Calculated properties

According to DFT (r2SCAN), CrMn2Pd (Fm-3m) has a computed energy band gap of 0.00 eV. At the DFT-PBEsol level, Ga$_{8}$P$_{7}$As (Fmm2, no. 42) shows a computed energy band gap of 1.39 eV. According to DFT (r2SCAN), CaNi3Si2 (P6/mmm) (+2% biaxial strain in the (10-10) plane, other dimensions held) has a computed energy band gap of 0.00 eV. At the DFT-PBEsol level, AlSc$_{2}$ (P6$_{3}$/mmc, no. 194) (+1% biaxial strain parallel to (10$\bar{1}$0), zero out-of-plane strain) shows a computed energy band gap of 0.00 eV.